* amorphous ternary oxide containing gallium and zinc in a mole ratio of 1 to 2, O atom (of a hydroxyl; neighbours Zn at 1.93 Å (which has 4 O), Zn at 1.97 Å (3 O); H at 0.971 Å; 0.97 Å from the defect) at interstitial H (charge -1; as a hydroxyl; nearest metals Zn at 2.4 Å, Zn at 2.5 Å, Zn at 2.6 Å, Zn at 2.6 Å and Ga at 3.2 Å): DFT (r2SCAN) (remark: not checked against measurements; a learned potential made the glass; metals trap two of the electrons, and in HSE06 such forms are almost never as stable as charge +1; includes a lasting rearrangement of the glass; without the cell's charged background, about 0.2 eV higher per unit of positive charge; with the core hole its sign may differ) initial-state O 1s core-level shift (CLS) from the mean O binding energy in the defect-free film 0.23 eV, initial-state oxygen 1s core-electron binding energy minus that of the same atom without the defect 0.78 eV
* the reaction CH3CHCCHCCHCH* → CH3CCCHCCHCH* + H* on Co/Si-terminated CoSi2(110): RPBE//rev-vdW-DF2 (remark: not checked against measurements) reaction energy for separately adsorbed reactants and products 0.81 eV